First-principles data

Q: What does DFT (r2SCAN) give for TiTaMn in Imma?
A: The volume is 16 Å³/atom.